DFT results

formula & case & method & remark & solution energy of N taking up HF and NH3 and giving off H2O [eV per N] \\
\hline
freestanding Hf0.5Zr0.5O2 membrane with (001) faces and 6 cation layers, derived from the monoclinic P21/c polymorph & Hf and Zr in alternate planes, 2×1 cell, bare, doped with 1 N for O and 1 F for O per 53 Å² cell, dopants in the middle layers & r²SCAN on r²SCAN+rVV10 geometries & not checked against measurements & 1.849 \\